pair of neutral Lu atoms in vacuum, lowest electronic state found, spin-unrestricted
functional: scalar-relativistic CCSD(T)
remark: unlike r2SCAN's
number of excess majority-spin electrons at a distance of 1.2 Å: 0.00
number of excess majority-spin electrons at a distance of 1.8 Å: 0.00
number of excess majority-spin electrons at a distance of 2.2 Å: 2

isolated La⁰–Pb⁰ atom pair, lowest electronic state found, spin-unrestricted
functional: scalar-relativistic Hartree-Fock
remark: unlike r2SCAN's
number of excess majority-spin electrons at a distance of 0.7 Å: 5
number of excess majority-spin electrons at a distance of 0.8 Å: 5
number of excess majority-spin electrons at a distance of 2.4 Å: 3
number of excess majority-spin electrons at a distance of 2.6 Å: 5

isolated Hf⁰–Tl⁰ atom pair, lowest electronic state found, spin-unrestricted
functional: scalar-relativistic PBE0
remark: unlike r2SCAN's
number of excess majority-spin electrons at a distance of 1.6 Å: 1

isolated Os⁰–Hg⁰ atom pair, lowest electronic state found, spin-unrestricted
functional: scalar-relativistic MP2
remark: less sure, as one determinant describes the pair poorly; unlike r2SCAN's
number of excess majority-spin electrons at a distance of 2 Å: 2